According to r2SCAN, palladium replacing carbon (Pd_{C}) in hexagonal tungsten carbide (WC) [No. 187] (remark: not checked against measurements) has a solution energy (against bulk Pd and diamond) of 8.02 eV.
At the RPBE on r2SCAN geometries level, rhodium replacing tantalum (Rh_{Ta}) in hexagonal tantalum silicide (TaSi₂) [No. 180] (rich limits from the elemental reference phases or the onset of spontaneous vacancy formation, neglecting secondary compound phases) (remark: not checked against measurements) shows a solution energy (Ta-rich, Rh from bulk Rh) of 0.89 eV and a solution energy (Si-rich, Rh from bulk Rh) of -0.44 eV.
At the r2SCAN+rVV10 on rescaled r2SCAN geometries level, F trapped at a vacancy of N in Nb2N [P-31m] (the lowest of the inequivalent N sites, F next to 6 Nb, including the vacancy's formation, F taken from F2 gas, removed N referred to the pure element) (remark: not checked against measurements) shows a solution energy (without zero-point energy) of 1.93 eV and a solution energy (with zero-point energy from r2SCAN) of 1.94 eV.
At the r2SCAN level, Y on Pt's site in PtAl2 [Fm-3m] (rich limits set by the pure elements or spontaneous vacancies, ignoring other compounds) (remark: not checked against measurements) shows a solution energy (Pt-rich, Y from bulk Y) of 3.46 eV and a solution energy (Al-rich, Y from bulk Y) of 0.56 eV.
At the optB86b-vdW on r2SCAN geometries level, bismuth replacing vanadium (Bi_{V}) in hexagonal vanadium aluminum carbide (V₂AlC) [No. 194] (remark: not checked against measurements) shows a solution energy (against bulk Bi and bulk V) of 6.22 eV.
According to r2SCAN, Br trapped at a vacancy of Ni in Ni2Si [Pnma] (the lowest of the inequivalent Ni sites, Br next to 9 Ni and 1 Si, one Si atom moved from its own site to a site of Ni, including the vacancy's formation, Br taken from HBr with release of H2, removed Ni referred to the pure element) (remark: not checked against measurements) has a solution energy (without zero-point energy) of 6.31 eV and a solution energy (with zero-point energy) of 6.31 eV.
At the optB86b-vdW on r2SCAN geometries level, yttrium replacing aluminum (Y_{Al}) in tetragonal intermetallic TiAl₃ [No. 139] (lowest-energy inequivalent site) (remark: not checked against measurements) shows a solution energy (against bulk Y and bulk Al) of 1.24 eV.
At the r2SCAN+rVV10 level, one triplet O2 molecule in amorphous MgSiO3 (at one cell's lowest site, centred 2.73 Å from the nearest atom of the undisturbed glass, closest contact O to Mg 2.68 Å) (remark: not checked against measurements; a learned potential made the glass; the search can miss sites where the gas takes an electron or reacts) shows a solution energy (from the free gas, negative if bound) of -0.31 eV and a zero-point correction to the solution energy of 0.03 eV.
At the PBEsol on r2SCAN geometries level, calcium replacing tantalum (Ca_{Ta}) in trigonal tantalum carbide (Ta₂C) [No. 164] (remark: not checked against measurements) shows a solution energy (against bulk Ca and bulk Ta) of 3.55 eV.
According to DD-PBE0 on r2SCAN geometries, interstitially incorporated Ir in amorphous LaAlO₃ (in the 0 charge state, mean over the most stable site of each cell) (remark: not checked against measurements; a learned potential made the glass) has a solution energy (against a free Ir atom) of -2.97 eV.
According to HSE06 on r2SCAN geometries, interstitially incorporated Ir in amorphous AlN (charge q = +1, E_F − E_VBM = E_g/2, mean of the per-cell minimum-energy sites) (remark: not checked against measurements; a learned potential made the glass; the glass settled further in some cells) has a solution energy (against a free Ir atom) of -4.01 eV.
At the RPBE on r2SCAN geometries level, an antimony interstitial (Sbᵢ) in cubic tantalum carbide (TaC) [No. 225] (remark: not checked against measurements; it pushes an atom of C off its site) shows a solution energy (against bulk Sb) of 12.83 eV.
According to r2SCAN, molybdenum replacing nickel (Mo_{Ni}) in cubic nickel silicide (Ni₃Si) [No. 221] (remark: not checked against measurements) has a solution energy (against bulk Mo and bulk Ni) of 1.71 eV.
According to PBE0-D3(BJ) on r2SCAN+rVV10 geometries, one Kr atom in amorphous Nb2O5 (at one cell's lowest site, centred 2.71 Å from the nearest atom of the undisturbed glass, closest contact Kr to O 2.90 Å) (remark: not checked against measurements; a learned potential made the glass) has a solution energy (from the free gas, negative if bound) of 0.39 eV.
According to DD-PBE0 on r2SCAN geometries, an additional Sr atom in organosilicate glass (SiCOH) containing one CH3 group for every three Si (charge q = +2, E_F − E_VBM = E_g/2, mean of the per-cell minimum-energy sites) (remark: not checked against measurements; the glass is a bond-switching model) has a solution energy (against a free Sr atom) of -4.27 eV.
According to optB86b-vdW on r2SCAN geometries, Mo on Al's site in AuAl2 [Fm-3m] (rich limits set by the pure elements or spontaneous vacancies, ignoring other compounds) (remark: not checked against measurements; a moment differs between the k-meshes; may not be converged with the cell's size) has a solution energy (Au-rich, Mo from bulk Mo) of 2.09 eV and a solution energy (Al-rich, Mo from bulk Mo) of 2.75 eV.